According to DFT (PBEsol), LaIr2 (space group Fd-3m) has a lattice constant a of 7.640 angstrom. Experiment gives it a = 7.688 Å (C15 Cu2Mg type). According to BLYP, PtPdNi2Si2Ge2 (space group Pm) has a formation energy per atom of -0.27 eV atom⁻¹.